crystal; space group; system; functional; theoretical smallest direct gap [eV]; measured
S5 Te1 Zr3; P31m; two-dimensional (2D) nanosheet, 2 layers; r2SCAN+D3(BJ); 1.438; -
ordered WSe0.5Te1.5; Cm; two-dimensional (2D) nanosheet, 2 layers; HSE06; 1.316; -
SrIn2P2; R-3m; -; HSE06; 0.852; -
Al1 Ga2 In1 O6(001) surface; C2/c; 10.4 Å film; HISS; 4.256; -
CaMg5P4; P-3m1; (11-20) surface, 4.2 Å film; HSE06; 2.070; -
SnB2O3F2; P31m; sheet, 1 layer; HSE06; 5.216; -
In5 N1 P4(11-20) surface; R3m; 4.0 Å film; HISS; 2.828; -
As1 Ba2 Bi1 Cd1; Cmc21; -; HSE06; 0.399; -
chalcopyrite Ga0.5Al0.5As(110) surface; -; 14.0 Å film; LDA; 1.275; -
HgSe; Pmmn; (100) surface, 10.8 Å film; HISS+SOC; 1.474; bulk HgSe (F-43m): band gap = 0.0 eV (zero-gap material)
Al1 Cl6 Fr2 K1(110) surface; Fm-3m; 11.2 Å film; HSE06; 5.137; -
S2 Y1(001) surface; P21/c; 15.4 Å film; PBEsol; 1.178; -